Computed values

## dissociative electron ionisation of an isolated Re(OH)4 molecule into Re(OH)3⁺, neutral OH and 2 outgoing electrons
r2SCAN-D4//ωB97X-D3(BJ) results
remark: not checked against measurements; a ground state's spin is unsure
thermodynamic threshold (T = 0 K): 10.84 eV

## antipolar orthorhombic (Pbca) HfO2 with N on 3.12% of the anion sites and compensating vacancies on 1.56% of the O sites, stress-free, Hf32O61N2 cell
r2SCAN+rVV10 results
volume per cation site: 33.02 Å^3

## HF-mediated Al–O bond scission in the Al2O3 model cluster AlF2(H2O)-OAl(OH)2(H2O) in water, 3 further explicit waters, etchant at 1 mol/L, a path on which the metal first binds the new group
r2SCAN-D4/SMD//B3LYP-D4 results
remark: this method missed its lab check; the change with temperature is unreliable; the metal has fewer neighbors than in many solids, so may react far more easily than its film; the metal may hold too few waters; ωB97M-V's barriers on metals are below measured ones; forms with a further bridge, which can be much lower, were left out
log₁₀(k_TST/s⁻¹) per bond (80 °C, [etchant] = 1 M): 8.8

## dissociative attachment of a free electron to FNO (gas phase, products NF⁻ and O)
CCSD(T)//ωB97X-D3(BJ) results
remark: not checked against measurements
thermodynamic threshold (T = 0 K): 5.53 eV

## the aqueous cleavage of the Si-N bond of SiF3-NHSiH3 (a cluster model of silicon nitride) by HF2⁻, no further explicit waters, etchant at 1 mol/L, associative path
ωB97M-V/SMD//B3LYP-D4 results
remark: this method missed its lab check; no saddle was found, so a constrained structure stands in for it; with so few waters the separated reactants lie too high, so the etchant seems too reactive
electronic energy of TS3 (Si-N bond cleavage) relative to the separated reactants: -115.6 kJ mol⁻¹

## SiH3* on Si-terminated TiSi(210) (cell axes b < c < a)
rev-vdW-DF2 results
remark: this method missed its lab check
E_form using SiH4 gas and H2 gas as references: -0.96 eV

## amorphous In-Ga-Zn oxide (In:Ga:Zn = 5:1:3), O atom (bonded to 2 In and 2 Zn; 2.77 Å from the defect) at an O vacancy holding one H (charge -1; as H on metal; the missing O was bonded to 3 In and 1 Zn; nearest metals In at 1.7 Å, Zn at 2.1 Å, In at 2.5 Å, In at 2.6 Å and In at 3.4 Å)
HSE06 on r2SCAN geometries results
remark: such values missed their lab check; a learned potential made the glass; it may ionize in a larger cell; metals trap two of the electrons, and in HSE06 such forms are almost never as stable as charge +1
¹⁷O C_Q: -3.76 MHz

## lutetium-doped AlN, hexagonal BN-like polymorph with planarity enforced, 8.33% cation-site doping, clamped to the wurtzite phase's (0001) plane at -1% biaxial strain, one quasi-random Al44Lu4N48 cell
LDA results
remark: not checked against measurements
a: 3.108 Å
unit-cell parameter c: 4.469 Å

## [CoCl2(H2O)4]⁺ cation in water, octahedral, singlet
B3LYP-D4/C-PCM with no outer waters results
remark: a closed shell was kept, though an open one is lower
bond distance R(Co–Cl): 2.251 Å
minimum Co–O(H2O) bond distance: 1.930 Å
maximum Co–O(water) bond length: 1.936 Å

## nickel monosilicide in Pnma, No. 62, isolated 0.84 nm thick (001) slab, 12 atomic layers, both faces Si-terminated and cut 0.59 Å above the next Ni layer, 300 K, current along [100]
PBEsol on rescaled r2SCAN geometries results
remark: not checked against measurements; a slightly lower magnetic state may exist
ballistic conductance per unit width: 5.44 G₀/nm
ballistic conductance per unit area: 0.505 ×10¹⁵ S/m²
per-area ballistic conductance ratio (G/A)/(G/A)_bulk: 0.773
conductivity ratio σ/σ_bulk assuming equal, constant relaxation times: 0.424

## cleavage of the Mg(CF3)–CF3 bond in gas-phase Mg(CF3)2
B2GP-PLYP-D3(BJ)//ωB97X-D3(BJ) results
remark: not checked against measurements
bond cleavage energy at 0 K: 2.68 eV

## Ti(N(CH3)2)(NH3)Cp adsorbed on N/Ti-terminated TiN(100)
rev-vdW-DF2 results
net charge of the adsorbed species by Bader analysis: 0.19 e
work-function difference between the surface with and without the adsorbate, one adsorbate per 1.34 nm²: -0.50 eV
ω_max of the adsorbate (harmonic): 3421 cm^-1